DFT results

[r2SCAN+rVV10] C17H14O3 (P-1): average Bader charge of C = 0.15 e, average Bader charge of H = 0.07 e, average Bader charge of O = -1.16 e
[r2SCAN+rVV10] Hf2Te3 (R-3): unscreened free-electron (Drude) plasma energy = 2.72 eV, smallest eigenvalue of the unscreened plasma frequency tensor = 0.77 eV, first (lowest) plasmon energy = 18.04 eV, α_s (opaque sample) = 59 %, T_vis of a 10 nm film = 42 %, width of the hyperbolic frequency range = 0.14 eV
[r2SCAN] MnRhIr4 (C2/m), 193Ir Mössbauer spectrum: ⟨δ⟩ relative to Ir metal = 0.39 mm/s
[r2SCAN+rVV10] PaP2S6 (P42/m): effective mass of conduction electrons within the a–b plane = 3.1 m_0
[r2SCAN+U shifted to the HSE06 gap] MgCr3O9 (Cc): computed blueshift of the absorption onset from the bandgap = 0.01 eV, lowest photon energy with direct absorption coefficient α_dir ≥ 10 μm⁻¹ = 2.37 eV, α at 589 nm (direct transitions only) = 0.00 per μm, ideal PCE at 0.5 μm absorber thickness (direct transitions only) = 16.3 %
[r2SCAN] K3Np2TiS6 (C2/m): N_v at 300 K = 3.7e+19 per cm³, valence-band separation E_v1 − E_v2 within the VBM spin channel = 0.08 eV, splitting between the highest spin-up and highest spin-down valence states = 2.00 eV
[r2SCAN+rVV10] La4AuSe2S (P2/m): colour parameter L* = 59, a* value = 21, colour coordinate b* = 17, chroma C* = 27
[r2SCAN] VNi2Zn (Fm-3m) (remark: elastically unstable): crystal density = 8.28 g/cm³
[r2SCAN] K2FeS2F (P-3m1): distance to the convex hull = 147 meV/atom, E_coh per atom = 3.72 eV atom⁻¹, crystal density = 2.97 g/cm³
[r2SCAN] Ti5Ru6Sn (Immm): average interband ε₂ between 800 and 2500 nm = 19
[r2SCAN with spin–orbit coupling] α-NbO(PO4): r2SCAN-calculated gap including spin-orbit effects = 3.82 eV
[r2SCAN] Cs4RbNp3O12 (Immm): magnetization M = 0.00 μB/atom
[r2SCAN] Ca2Pd5In (I4/mmm): real part of the dielectric function at 633 nm = -2.2, imaginary permittivity ε″ at 633 nm = 20
[r2SCAN+U] NaFe3V3O12 (P1): Curie–Weiss θ = -5.9 K
[r2SCAN] Mg8RhIn2 (Immm): unscreened free-electron (Drude) plasma energy = 5.31 eV, first (lowest) plasmon energy = 11.66 eV, plasmonic FOM (−Re ε/Im ε) at 633 nm = 0.36, α_s (opaque sample) = 31 %, T_vis of a 10 nm film = 15 %, width of the hyperbolic frequency range = 0.00 eV
[r2SCAN] Sc3Ag2Ga (P4/mmm): average Bader volume per Sc atom = 12.1 Å3, average Bader volume per Ag atom = 27.3 Å3, average Bader volume per Ga atom = 26.0 Å3